Calculations on Sn2Rh (1 0 1) [I4/mcm] (film thickness 10.6 Å) with HSE06 hybrid DFT yield an E_vac − EF of 4.44 eV.
Calculations on Ga2PtRhCa (1 0 0) [P4/nmm] (film thickness 8.5 Å) with HSE06 hybrid DFT yield an E_vac − EF of 4.01 eV.